Simulation summary

m-hafnium dioxide, La–Nb defect pair (La(Hf)–Nb(Hf)), charge +2, spin 1, about C1 symmetry, nucleus: La with 7 O at 2.31 to 2.43 Å, part of the defect, 4.3 Å from the atom with the most spin / HSE06 (remark: the isotropic part lacks core polarization) / isotropic ¹³⁹La hyperfine coupling a: 67.2 MHz / axial ¹³⁹La hyperfine coupling b (A∥ = a + 2b): 17.6 MHz
nitrided SiO2 on 4H-SiC(11-20), Si atom (bonded to 1 H at 1.79 Å and 3 C at 1.83 to 1.86 Å; bonded to the added H; 3.9 Å into the 4H-SiC from the interface) at interstitial H (charge +1; 3.3 Å into the 4H-SiC from the interface) in a stack / HSE06 (remark: one small model of the interface) / intrinsic-atomic-orbital (IAO) charge of Si (ground state): 1.11 e
4H-silicon carbide in #186, Cl replacing C neighboring vanadium replacing Si, 4H polytype, charge +3, spin 1/2, on the quasi-cubic site of C and the quasi-cubic site of Si, about Cs symmetry, nucleus: C with 4 Si at 1.85 to 1.89 Å, 3.96 Å from the atom with the most spin, mean of 2 alike / r2SCAN on HSE06 geometries (remark: in a test radical the isotropic part was over 25% off the all-electron value) / isotropic ¹³C hyperfine coupling a: 9.62 MHz / axial ¹³C hyperfine coupling b (A∥ = a + 2b): 1.18 MHz
Ru(CH2CHCHCH2)(PhEt) adsorbed on Ru(10-15) precovered with 11.8 H per nm², 1.69 nm² cell, PhEt: ethylbenzene / r2SCAN+rVV10//rev-vdW-DF2 (remark: the same calculation in rev-vdW-DF2 missed its lab check on clean surfaces; an adsorbate's ring lies on the surface, and has nearly left its metal) / adsorption energy (negative if bound): -3.52 eV / change in adsorption energy from the clean surface (positive if weaker): 1.55 eV
pristine Co(0001), C atom (in CO; bonded to O, and to Co of the surface; one of 2 alike) of the adsorbed product of the step Co(C5H5)(CO)* → Co(C5H5)* + CO* (earlier: CoCp(CO)2 dissociates at its bond to CO), coverage 1.19 per nm² / r2SCAN ΔSCF on r2SCAN+rVV10 geometries (remark: its lab check passed, but had no case like this; the product may have lower forms) / core-level C 1s binding energy (from the Fermi level, calibrated to one measured line): 285.77 eV
elemental silver (Ag) in #225, C(i) diffusion / PBEsol + harmonic transition-state theory on rescaled r2SCAN geometries and vibrations (remark: the same calculation in r2SCAN missed its lab check on diffusivities) / log10 of the diffusivity in m²/s (100 °C): -17.4 / log10 of the diffusivity in m²/s (400 °C): -12.0 / log10 of the diffusivity in m²/s (800 °C): -9.5 / activation energy of diffusion (Arrhenius slope at 400 °C): 0.90 eV / log10 of the diffusion prefactor D0 in m²/s (400 °C): -5.3
In-Ga-Zn oxide (amorphous, 3:1:2 metal atomic ratio), O atom (of a hydroxyl; neighbours Zn at 1.99 Å (which has 4 O), In at 2.16 Å (6 O), Ga at 2.30 Å (5 O); H at 0.973 Å; 0.97 Å from the defect) at interstitial H (charge +1; as a hydroxyl; nearest metals Zn at 2.5 Å, In at 2.7 Å, Ga at 2.8 Å, Ga at 3.0 Å and In at 3.1 Å) / r2SCAN with half a core hole (remark: such values missed their lab check; a learned potential made the glass; the structure isn't a minimum in HSE06) / shift of the onset of the O K-edge absorption (relative to the same atom without the defect): 2.45 eV / shift of the centroid of the O K-edge absorption (relative to the same atom without the defect): 1.08 eV
a-Nb2O5, one H2O molecule, at one cell's bottleneck, in a ring of 8 Nb and 8 O atoms, centred 2.13 Å from the nearest atom of the undisturbed glass, closest contact H to O 1.68 Å, at the transition state / r2SCAN+rVV10 (remark: a learned potential made the glass; for the intact gas, which may also react with the glass; the energy may include a settling of the glass; a lower path may be missing) / harmonic wavenumber of the guest with the glass held still (highest mode): 3710 cm-1 / harmonic wavenumber of the guest with the glass held still (2nd highest mode): 3460 cm-1 / harmonic wavenumber of the guest with the glass held still (3rd highest mode): 1620 cm-1 / harmonic wavenumber of the guest with the glass held still (4th highest mode): 650 cm-1 / harmonic wavenumber of the guest with the glass held still (5th highest mode): 540 cm-1 / harmonic wavenumber of the guest with the glass held still (6th highest mode): 420 cm-1
the aqueous cleavage of the Si-N bond of Si(NH2)F2-NHSiH3 (a cluster model of silicon nitride) by HO2⁻ (keeping its O-O bond), 3 further explicit waters, etchant at 1 mol/L, associative path / DLPNO-CCSD(T)/CBS//B3LYP-D4 plus ωB97M-V/SMD solvation (remark: this method missed its lab check) / Gibbs energy of the third intermediate relative to the separated reactants (adduct, 25 °C): -41.0 kJ/mol / Gibbs energy of the fourth transition state relative to the separated reactants (H transfer, 25 °C): -18.6 kJ/mol / Gibbs energy of the fourth intermediate relative to the separated reactants (adduct, 25 °C): -29.4 kJ/mol / Gibbs energy of the fifth transition state relative to the separated reactants (Si-N breaks, 25 °C): -3.3 kJ/mol / Gibbs energy of the product complex relative to the separated reactants (25 °C): -46.3 kJ/mol
beta-silicon nitride, Ag replacing Si (Ag(Si)), charge +1, spin 2, about Cs symmetry, nucleus: Si with 4 N at 1.71 to 1.74 Å, 4.14 Å from the atom with the most spin, mean of 2 alike / HSE06 (remark: the ground state is unsure; the isotropic part lacks core polarization) / principal ²⁹Si hyperfine value (smallest in size): 4.69 MHz / principal ²⁹Si hyperfine value (middle in size): 5.39 MHz / principal ²⁹Si hyperfine value (largest in size): 5.74 MHz
amorphous oxide of Ga and Zn in the atomic ratio 5:1, O atom (bonded to 2 Ga and 1 Zn; 3.24 Å from the defect) at an O vacancy holding one H (charge -1; as H on metal; the missing O was bonded to 3 Ga; nearest metals Ga at 1.6 Å, Ga at 2.1 Å, Ga at 2.2 Å, Zn at 3.2 Å and Ga at 3.6 Å) / HSE06 on r2SCAN geometries (remark: such values missed their lab check; a learned potential made the glass; metals trap two of the electrons) / quadrupole coupling C_Q of ¹⁷O: 6.15 MHz
amorphous oxide of Ga and Zn in the atomic ratio 1:2, O atom (bonded to 4 Zn at 1.95 to 2.01 Å), defect-free, quenched sample 7 / LAK on r2SCAN geometries (remark: such values missed their lab check; a learned potential made the glass) / quadrupole coupling C_Q of ¹⁷O: 1.66 MHz
oxidative addition Pt(CH2CHCH2)2(g) + CH4(g) → PtH(CH2CHCH2)2(CH3)(g) / ωB97M-V//ωB97X-D3(BJ) (remark: this method missed its lab check on activation energies) / activation enthalpy at 298 K (from separated reactants, singlet path): 180.0 kJ/mol
TiF4/C54-TiSi2(111) (Si termination, F precoverage 13.2 nm⁻²), 1.36 nm² cell / rev-vdW-DF2 (remark: this method missed its lab check on clean surfaces; the surface itself rearranges; the layer rearranges into a lower form than its reference; an adsorbed state may be short-lived; the layer has a lower arrangement that the search missed; the search may have missed a lower arrangement of the layer; may include a further rebuilding of the surface; the layer is metastable) / adsorption energy (negative if bound): -0.31 eV / change in adsorption energy from the clean surface (positive if weaker): -0.09 eV
reactant complex of the gas-phase reaction Hf(CH3)2Cp2 + HOSiH2OSiH2OH → Hf(OSiH2OSiH2OH)(CH3)2Cp + CpH, singlet; path: direct proton transfer from the second OH; second reactant: a molecular model of a pair of neighbouring silanols; surface modeled: silica / PBE0-D3(BJ)//ωB97X-D3(BJ) (remark: not checked against measurements) / enthalpy at 298 K relative to the separated reactants: -30.7 kJ/mol
the gas-phase protolysis SiBr3NH2 + NH3 → SiBr2(NH2)2 + HBr / ωB97X-D3(BJ) / Si-N distance (new bond in the first product): 1.69 Å / Si-N Mayer bond order (new bond in the first product): 1.32 / Hirshfeld charge on the Si in the first product: 0.38 e / H-Br distance (new bond in the second product): 1.42 Å / H-Br Mayer bond order (new bond in the second product): 0.99
C on O's site with added H near the interface of amorphous Al2O3 on bixbyite In2O3(001), 2.5 Å into the bixbyite In2O3 from interface 1 / HSE06 (remark: one site in one model; the passivant doesn't stay bonded at the defect; its depth differs with its charge) / net spin moment (charge state +3): 0.00 μB
aqueous conversion of [Cu(NH3)4(H2O)]³⁺ (square pyramidal, singlet) to [Cu(NH3)4(H2O)2]³⁺ (octahedral, triplet), balanced by liquid water / ωB97M-V/SMD//B3LYP-D4 with no outer waters (remark: not checked against measurements) / standard Gibbs energy change at 25 °C: 23.6 kJ/mol
the reaction Ni(CH2CHCH2)(Cp)* → Ni(cyclo[CCHCHCHCH])(CH2CHCH2)* + H* on Ni/Si-terminated NiSi(111) precovered with 1.7 CH2CHCH2 per nm², 1.16 nm² cell / rev-vdW-DF2 (remark: this method missed its lab check on clean surfaces' barriers; the barrier may be far too high, as the path may not begin at the reactant's lowest pose) / activation barrier from the adsorbed reactant: 0.95 eV / energy of the transition state relative to the gas-phase reactant: -0.91 eV
the reaction Co(acac)3* → Co(CH3C(O)CHC(CH2)O)(acac)2* + H* on Si-terminated CoSi2(111) precovered with 5.4 Cl per nm², 1.49 nm² cell, acac: acetylacetonate / harmonic transition-state theory on optB88-vdW//rev-vdW-DF2 (remark: the same calculation in rev-vdW-DF2 missed its lab check on clean surfaces' barriers; may be too fast, as any rise to the separated fragments isn't counted) / log10 of the forward rate constant in s⁻¹ (200 °C): 3.5 / log10 of the forward rate constant in s⁻¹ (300 °C): 5.1 / log10 of the forward rate constant in s⁻¹ (400 °C): 6.3
one Cl atom replacing one O atom in amorphous Ga-Zn oxide (Ga:Zn atomic ratio 2:1) / HISS (remark: a learned potential made the glass; not checked against measurements) / standard deviation over sites of the reaction energy of filling the O vacancy (from ½Cl2, charge 0 when empty and +1 when filled, Fermi level at the conduction band minimum): 0.39 eV / standard deviation over sites of the reaction energy of filling the O vacancy (from ½Cl2, charge +2 when empty and +1 when filled, Fermi level at the conduction band minimum): 0.22 eV
amorphous In-Ga-Zn oxide (In:Ga:Zn = 1:4:1), O atom (bonded to 2 Ga and 1 Zn at 1.83 to 1.94 Å), defect-free, quenched sample 6 / r2SCAN with semicore states (remark: such values missed their lab check; a learned potential made the glass) / quadrupole coupling C_Q of ¹⁷O: 4.89 MHz
HfSiO4 in I41/amd, Si on Hf's site next to Ti on Hf's site, charge +1, spin 1/2, about C1 symmetry, nucleus: Hf with 8 O at 2.07 to 2.48 Å, 2.16 Å from the atom with the most spin / r2SCAN on HSE06 geometries (remark: the isotropic part lacks core polarization) / isotropic ¹⁷⁷Hf hyperfine coupling a: -15.2 MHz / axial ¹⁷⁷Hf hyperfine coupling b (A∥ = a + 2b): -0.52 MHz
interstitial Cl in amorphous In-Ga-Zn oxide (In:Ga:Zn = 3:1:1), at a site where it rests at charge -1 as a chloride ion, with Cl bonded to Ga at 2.47 Å, In at 2.68 Å, In at 2.92 Å, Fermi level at the conduction band minimum, against ½Cl2 / HISS (remark: a learned potential made the glass; not checked against measurements; one site in one model) / formation energy (charge -1): -0.20 eV
Ti2CN in I41/amd, Mn on Ti's site, an ordered alloy / RPBE on r2SCAN geometries / magnetic moment of Mn: 2.68 μB
Al-Sb bond breaking by HCl(aq) in AlSb modeled as an AlCl2(H2O)-SbH2 cluster, 3 further explicit waters, etchant at 1 mol/L, its parts already together, direct path with no adduct / LC-ωPBE-D3(BJ)/SMD//B3LYP-D4 (remark: this method missed its lab check; includes the metal's uptake of water; the metal may hold too few waters) / Gibbs energy of the reactant complex relative to the separated reactants (25 °C): 4.2 kJ/mol / Gibbs energy of the first transition state relative to the separated reactants (H transfer, 25 °C): 29.8 kJ/mol / Gibbs energy of the intermediate relative to the separated reactants (with the bond whole and no new group other than water on the metal, 25 °C): -69.5 kJ/mol / Gibbs energy of the second transition state relative to the separated reactants (Al-Cl forms and Al-Sb breaks, 25 °C): -12.8 kJ/mol / Gibbs energy of the product complex relative to the separated reactants (25 °C): -89.3 kJ/mol
TaN in P-6m2, Pd migration by the vacancy mechanism, on N's site, paired with a vacancy of N, rich limits set by the pure elements or spontaneous vacancies, ignoring other compounds / r²SCAN (remark: this method missed its lab check; diffusion in real samples may be far faster) / activation energy of diffusion with equilibrium vacancies (Ta-rich): 5.65 eV / activation energy of diffusion with equilibrium vacancies (N-rich): 8.30 eV
clean AlN(10-10), C atom (in C6H16NSi; bonded to H, 2 C and N; one of 2 alike) of reacted SiH3(NiPr2) (split into C6H16NSi (on Al and N) and H (on Al)), coverage 1.08 per nm² / r2SCAN+rVV10 (remark: other products may be lower) / bond length C-H: 1.09 Å / shortest bond length C-C: 1.53 Å / longest bond length C-C: 1.54 Å / bond length C-N: 1.54 Å / height above the adsorbate-free surface's top heavy atom: 2.8 Å
Ti_1 on monolayer MoSe2 / transition-state theory on PBEsol with r2SCAN+rVV10's prefactor (remark: the same calculation in r2SCAN+rVV10 missed its lab check on barriers; a closer site of lower spin may have been missed) / rate per path of hopping in the easiest direction (25 °C): 540 s⁻¹ / rate per path of hopping in the easiest direction (100 °C): 65000 s⁻¹ / rate per path of hopping in the easiest direction (250 °C): 1.5e+07 s⁻¹ / rate per path of hopping in the easiest direction (400 °C): 3.1e+08 s⁻¹
fluorinated α-Al2O3(0001), with 15.3 bridging F per nm², then modified (O replaced by 2 F: 0.7 per nm²), recoil ejection of AlF from the surface, kick along the outward normal to the group AlF as a whole, which has 3 Al-F bonds to the surface and whose Al lies 1.63 Å below the highest atom, 1.37 nm² cell at 0 K / r²SCAN (remark: on a coarse k-mesh that may miss the band edges) / calculated band gap of the slab (before the kick): 6.90 eV
zirconium orthosilicate (ZrSiO4) in #141, vacant Zr site (Va(Zr)), net spin 1 μB at charge -3 and 0 μB at charge -4 / DD-r2SCAN (remark: one charge is never the lowest (negative U); such values missed their lab check) / vertical emission energy if radiative (electron capture at charge -3): 3.44 eV / vertical photoionization energy (electron release from charge -4): 6.41 eV / vertical emission energy if radiative (hole capture at charge -4): 1.27 eV / vertical photoionization energy (hole release from charge -3): 4.24 eV
the reaction MoF5* → MoF4* + F* on Mo(110) precovered with 10.7 F per nm², 1.12 nm² cell / optB88-vdW//rev-vdW-DF2 (remark: the same calculation in rev-vdW-DF2 missed its lab check on clean surfaces' barriers; the layer rearranges into a higher form than its reference, and a lower one may exist; an adsorbed state may be short-lived; it may split as it lands; the layer has a lower arrangement that the search missed) / activation barrier from the adsorbed reactant: 0.17 eV